Simulation summary

crystal & case & functional & remark & result \\
\hline
amorphous In-Ga-Zn oxide (In:Ga:Zn = 1:3:6) & O atom (bonded to 1 Ga and 3 Zn; to 1 Ga and 2 Zn without the defect; 3.56 Å from the defect) at an O vacancy holding two H (charge 0; as two H on metals; the missing O was bonded to 1 Ga and 3 Zn; nearest metals Zn at 2.0 Å, Zn at 2.1 Å, Ga at 2.6 Å, Zn at 2.8 Å and Zn at 3.3 Å) & HSE06 on r2SCAN geometries & such values missed their lab check; a learned potential made the glass & NQCC C_Q for ¹⁷O 3.65 MHz \\
wurtzite ZnO co-doped with Li (16.7% of cation sites) and Sc (16.7% of cation sites) & zero pressure, one Zn₃₂Li₈Sc₈O₄₈ SQS, single-domain state & DFT (PBEsol) & the same calculation in r2SCAN+rVV10 missed its lab check & d33 piezoelectric coefficient 47.0 pm/V; d31 piezoelectric coefficient -17.7 pm/V; d15 piezoelectric coefficient -10.0 pm/V; d33,f (clamped film, along c) 20.08 pm/V \\
Si(111) with a full monolayer of atomic H in atop positions & ordered monolayer of the alkyne C14H26 (Si-H* + R-C≡CH → Si-CH=CHR*, R = dodecyl), packing density 3.91 molecules/nm², 2 per supercell & BEEF-vdW on rev-vdW-DF2 geometries & this kind of calculation missed its lab check; such changes were mostly too negative & surface-dipole contribution to the work function change on coating (vacuum-level step, no band bending) -0.97 eV \\
carbon interstitial in the subsurface region of NbSi₂(101̄2) (Si-terminated) & 1.0 C/nm², most stable site at a depth of 2.15–4.3 Å & r2SCAN+rVV10 on rescaled rev-vdW-DF2 geometries & the same calculation in rev-vdW-DF2 missed its lab check on pure metals & C incorporation energy referenced to gaseous CH₄ minus 2 H₂ (negative means exothermic) 3.63 eV; ΔE relative to on-surface C 1.66 eV \\